When Mg<sub>4</sub>VO<sub>5</sub> (001) (I4/m, no. 87) (d<sub>slab</sub> = 4.2 Å) is calculated with SevenNet-l3i5 (machine-learned potential) (remark: not the ground state), the surface energy is 0.8 J/m².
When ordered BaSe<sub>0.8</sub>Te<sub>0.2</sub> (100) (Immm, no. 71) (d<sub>slab</sub> = 7.0 Å) is calculated with r2SCAN+D3(BJ)-ATM (remark: doubtful: it includes the strain energy of another functional's geometry), the surface energy is 0.8 J/m².
When the (110) surface of Cs2Pd3S4 (Fmmm) (10.8 Å film) is calculated with r²SCAN, the surface energy is 0.8 J/m².
We ran MS0 on BaAu<sub>2</sub>SnS<sub>4</sub> (010) (I222, no. 23) (d<sub>slab</sub> = 11.5 Å) (remark: doubtful: it includes the strain energy of another functional's geometry) and found that its surface energy is 0.1 J/m².